optB88-vdW//rev-vdW-DF2 gives CHNH* → HCN* + H* on Hf/N-terminated HfN(100) (remark: not checked against measurements; the program warned about an electronic state) a reaction energy E_rxn, non-interacting separate adsorbates of -0.03 eV.
scalar-relativistic r2SCAN gives an isolated pair of neutral Sr and Os atoms (lowest electronic state found, classical scattering by the repulsive part of the potential, Os striking Sr at rest, by laboratory energy) (remark: not checked against measurements) a nuclear contribution to the stopping cross section at 317 eV of 667 eV Å², a nuclear contribution to the stopping cross section at 951 eV of 1330 eV Å², a nuclear contribution to the stopping cross section at 3171 eV of 2580 eV Å² and a nuclear contribution to the stopping cross section at 9513 eV of 4280 eV Å².
HSE06//r2SCAN+rVV10 predicts that hydroxylated anatase TiO2(001), with 4.7 terminal OH per nm², after replacing 0.8 OH per nm² by Br (1.28 nm² cell) (remark: a rebuilt layer, which a real surface needn't reach) has a ΔE_vac vs. the unmodified surface (referenced to the potential deep in the slab) of 0.31 eV.
r2SCAN+rVV10//rev-vdW-DF2 predicts that CH3NCH adsorbed on the Si-terminated HfSi(210) surface (b < c < a) (remark: the same calculation in rev-vdW-DF2 missed its lab check) has an energy of formation from CH4(g), NH3(g) and H2(g) of 2.07 eV.